{"compound": "NiCuGa", "space_group": "Amm2", "method": "rVV10", "density of states within about 0.2 eV of the Fermi level [states/eV per atom]": 0.398}
{"compound": "Sn3SSe3Te2", "space_group": "P3m1", "method": "r2SCAN meta-GGA", "density of states within about 0.2 eV of the Fermi level [states/eV per atom]": 0.198}